Compound	System	Method	min. d(Si–Co), adsorbate Si to surface Co [Å]	min. d(H–Co), adsorbate H to surface Co [Å]
SiH3Cl on clean Co(0001)	coverage 1.19 per nm², reacted: split into SiH2Cl (on Co) and H (on Co), 1 Si-H bond opened	r2SCAN+rVV10	2.21	1.60